Computed values

hydroxylated monoclinic ZrO2(-111), with 4.5 bridging OH per nm², gain peak (mostly the antisymmetric deformation of CH3 bonded to Si) in the infrared difference spectrum (after less before, reacting groups only, field normal to the surface, 20 cm-1 line width) of the step O-H* + SiMe3(NMe2) → O-SiMe3* + HNMe2, 1.3 nm² cell
functional: r2SCAN+rVV10
remark: not checked against measurements; the product may have lower forms
increase in I_IR per cell, reported as one line of the same peak amplitude: 4.3 km/mol

reaction RuO(chd)* → Ru(chd)* + O* on Ru(10-11), chd: 1,3-cyclohexadiene
functional: harmonic transition-state theory on rev-vdW-DF2
remark: this method missed its lab check on barriers
log10 of the forward rate constant in s⁻¹ at 200 °C: 8.7
log10 of the forward rate constant in s⁻¹ at 300 °C: 9.5
log10 of the forward rate constant in s⁻¹ at 400 °C: 10.1
log10 of the reverse rate constant in s⁻¹ at 300 °C, per site at unit coverages: 7.3

H-terminated Si(100)-(2×1), one H per surface dimer atom, Mo(C6H6)2 adsorbed, lateral cell area: 1.18 nm²
functional: transition-state theory on HSE06-D3(BJ)//r2SCAN+rVV10
remark: not checked against measurements; a structure isn't fully relaxed
Arrhenius E_des for intact molecular desorption at 250 °C: 0.60 eV
log10[k_des,mol (s⁻¹)] at 150 °C: 9.2
log10[k_des,mol (s⁻¹)] at 250 °C: 10.5
log10[k_des,mol (s⁻¹)] at 350 °C: 11.5
log10[k_des,mol (s⁻¹)] at 450 °C: 12.1

unsaturated Si bond (backing atoms Ge, Ge, O) in the vicinity of the boundary between HfO₂/SiO₂ and Si₀.₇₅Ge₀.₂₅(001) constrained to the Si in-plane lattice parameter, 0.4 Å into the Si0.75Ge0.25 from interface 4, the lower (001) face of Si0.75Ge0.25 against SiO2, total charge 0, reaction: Si-H + NH3 → Si-NH2 + H2
functional: HISS
remark: one path at one site in one model; the molecule starts bonded to another atom; not checked against measurements
forward energy barrier: 2.94 eV

aqueous oxidation of the Si-H bond of Si(OSiH3)3-H (a cluster model of silicon's native oxide) by H2O2, 3 additional explicit water molecules, 1 M etchant, stepwise oxidation
functional: ωB97M-V/SMD//B3LYP-D4
remark: this method missed its lab check; the change with temperature is unreliable
ΔG‡ at 80 °C (maximum rise in G from the reactants or any prior minimum): 140.5 kJ mol⁻¹
log10(k_Eyring/s⁻¹) per bond at 80 °C with 1 mol/L etchant: -7.9

Mg-Ti co-doped wurtzite AlN with 16.7% Mg and 16.7% Ti on the cation sites, (0001) film, -2% biaxial strain, one Al₃₂Mg₈Ti₈N₄₈ SQS, single-domain
functional: PBEsol
remark: not checked against measurements
elastic stiffness coefficient c11 (Voigt notation): 332 GPa
elastic stiffness coefficient c12 (Voigt notation): 155 GPa
elastic stiffness coefficient c13 (Voigt notation): 122 GPa
elastic stiffness coefficient c33 (Voigt notation): 294 GPa
elastic stiffness coefficient c44 (Voigt notation): 82 GPa

Co/Si-terminated CoSi₂(110) with adsorbed Co(CO)₂(NO)
functional: RPBE//rev-vdW-DF2
remark: the same calculation in rev-vdW-DF2 missed its lab check
energy of formation from Co(s), CH₄(g), H₂O(g), NH₃(g) and H₂(g): 5.57 eV

interstitial O in amorphous InGaZnO4 (cooled at 270 K/ps), at a site where it rests at charge 0 as a peroxide ion, with O bonded to Zn at 1.91 Å, Zn at 1.98 Å, and O bonded to Ga at 1.91 Å, Zn at 2.16 Å
functional: r2SCAN
remark: a learned potential made the glass; not checked against measurements, and a related check on crystals missed; a single hole may be bound too weakly; one site in one model
effective correlation energy U: -0.29 eV

the aqueous conversion of [ScF4(H2O)2]⁻ (octahedral, singlet) to [ScF4(H2O)]⁻ (trigonal bipyramidal, singlet), balanced by liquid water
functional: r2SCAN-D4/SMD//B3LYP-D4 with no outer waters
remark: not checked against measurements
Gibbs energy change under standard-state conditions at 25 °C: 7.9 kJ mol⁻¹

gaseous CoI2, 10 Pa in N₂ carrier gas at 100 Pa
functional: unimolecular rate theory on PBE0-D3(BJ)
remark: the same calculation in ωB97M-V missed its lab check on main-group rates; spin-orbit coupling is treated only roughly
upper bound on the total one-step unimolecular decomposition rate constant, as log10(k/s⁻¹), at 100 °C: -28.4
upper bound on the total one-step unimolecular decomposition rate constant, as log10(k/s⁻¹), at 200 °C: -20.2
upper bound on the total one-step unimolecular decomposition rate constant, as log10(k/s⁻¹), at 300 °C: -14.9
upper bound on the total one-step unimolecular decomposition rate constant, as log10(k/s⁻¹), at 400 °C: -11.3

rutile GeO₂ (P4₂/mnm, #136), P dopant on an O site
functional: HSE06
r_min(P–O), charge state q = +5: 1.62 angstrom
displacement of P from the lattice site in charge state +5: 1.49 angstrom
r_min(P–O), charge state q = +3: 1.65 angstrom
displacement of P from the lattice site in charge state +3: 1.26 angstrom
r_min(P–O), charge state q = +1: 1.70 angstrom
displacement of P from the lattice site in charge state +1: 0.78 angstrom

the reaction CH3CHC* → CH2CHC* + H* on Si-terminated TaSi2(10-12)
functional: harmonic transition-state theory on RPBE//rev-vdW-DF2
remark: the surface itself rearranges
log10 of the reverse rate constant in s⁻¹ at 300 °C, per site at unit coverages: 6.7

the aqueous equilibrium [AsCl2(OH)] + H2O ⇌ [AsCl2(OH)2]⁻ + H⁺
functional: ωB97M-V/C-PCM//B3LYP-D4 with no outer waters and a literature proton hydration energy
remark: the same calculation in ωB97M-V/SMD missed its lab check
acid dissociation constant (pKa) at 25 °C: -3.5

Al(N(CH₃)₂)Cl₂ adsorbate on RhAl(110) with mixed Al/Rh termination
functional: rev-vdW-DF2
remark: this method missed its lab check
adsorption energy E_ads (negative = bound): -2.37 eV
energy of formation from Al(s), CH₄(g), NH₃(g), HCl(g) and H₂(g): -2.91 eV

a-Si₂N₂O with NH₂, OH and NH surface densities of 1.7, 3.4 and 3.4 nm⁻², reaction O-H* + B2H6 → O-BH2* + BH3* + H2 (with further changes of bonds), lateral cell area: 1.18 nm²
functional: HSE06-D3(BJ)//r2SCAN+rVV10
remark: not checked against measurements; its edge-sharing tetrahedra may be unusually reactive; one patch of a glass that a learned potential made; other bonds change too; the slab has a lower form
ΔE_rxn (separated reactants → separated products): -0.27 eV

KNbO₃(001) thin-film capacitor (polar tetragonal P4mm phase) with Rh-terminated RhAl(001) electrodes at zero bias (short circuit), 17 cation planes thick, ending in NbO2, CsCl-type RhAl strained to fit the film, abrupt single-domain model, at the interface that the polarization points toward
functional: r2SCAN+rVV10
remark: not checked against measurements; the electrode is strained by up to 5.6%
number of contacts from film O to electrode Rh, normalized by interface area: 12.7 per nm²
length of the shortest contact between oxygen in the film and rhodium in the electrode: 2.11 angstrom
average O(film)–Rh(electrode) contact distance: 2.11 angstrom
number of contacts from film Nb to electrode Rh, normalized by interface area: 25.4 per nm²
length of the shortest contact between niobium in the film and rhodium in the electrode: 2.84 angstrom
average Nb(film)–Rh(electrode) contact distance: 2.84 angstrom

cleavage of the LuO–F bond in gas-phase LuOF
functional: PBE0-D3(BJ)//ωB97X-D3(BJ)
remark: not checked against measurements
bond dissociation energy (BDE) at 0 K: 5.54 eV

gas-phase dissociative electron attachment e⁻ + GaMe(SH) → GaMe + SH⁻
functional: r2SCAN-D4//ωB97X-D3(BJ)
remark: not checked against measurements
thermodynamic energy threshold E_thr at 0 K: 0.03 eV

adlayer of iPr-amd on Al/Ni-terminated NiAl(110), 1.64 nm² cell, iPr-amd: N,N'-diisopropylacetamidinate
functional: r2SCAN+rVV10//rev-vdW-DF2
remark: not checked against measurements; a forced packing, past saturation
mean formation energy per adsorbate at 2.4 per nm², referenced to CH₄(g), NH₃(g) and H₂(g): 7.42 eV

Ir(111), with a quarter layer of O in fcc hollows (2×2), O atom (in CO; bonded to C) of reacted COS (split into CO (on Ir) and S (on Ir)), coverage 0.98 per nm²
functional: r2SCAN+rVV10
remark: other products may be lower
bond length d(O-C): 1.15 angstrom
height z (z = 0 at the top heavy atom of the adsorbate-free surface): 1.9 angstrom

amorphous In-Ga-Zn oxide (In:Ga:Zn = 2:1:1), O atom (bonded to 1 In, 1 Ga and 1 Zn at 1.87 to 2.13 Å), defect-free, quenched sample 1
functional: HSE06 on r2SCAN geometries
remark: such values missed their lab check; a learned potential made the glass
oxygen-17 quadrupolar coupling C_Q: 5.07 MHz

gaseous WO(NMe2), name: (dimethylamido)oxotungsten
functional: binary-encounter-Bethe (BEB) theory on Hartree-Fock orbitals with an ωB97M-V threshold
remark: not checked against measurements; Hartree-Fock's electronic state may differ from DFT's
maximum total electron ionization cross section σ_max: 13.7 Å²
peak position of the electron-impact ionization cross section: 78 eV

W (110), bare, acetic acid adsorbed, 1.13 nm² slab cell, gas phase at 10 Pa
functional: transition-state theory on rev-vdW-DF2//r2SCAN+rVV10
remark: this method missed its lab check on desorption; the adsorbed molecule has a nearly broken bond
log10 θ_eq of the intact molecule at 250 °C, neglecting reactions: 0.0

gaseous As(SH)3
functional: PBE0-D3(BJ)
distance from the central As to the ligand S atom: 2.245 angstrom
IAO atomic charge at the As centre: 0.47 e
atoms-in-molecules (AIM) charge of the central As atom: 0.90 e